DFT results

interstitial hydrogen just below the silicon-terminated (011) surface of PtSi, axes b < a < c, 1.3 H atoms/nm², most stable site up to 2.37 Å deep | rev-vdW-DF2 (remark: this method missed its lab check on pure metals; a host atom moved far off its site; reference state: run without spin, though it may be magnetic) | energy relative to adsorbed H 1.54 eV